Cu substituting for Ru at the Σ5 (310)[001] symmetric tilt grain boundary in RuAl with the CsCl structure (one impurity atom per 0.84 nm²) was studied in r²SCAN (remark: not checked against measurements), where its solute binding energy at the most stable site relative to a substitutional site in bulk RuAl, negative if bound equals 0.04 eV.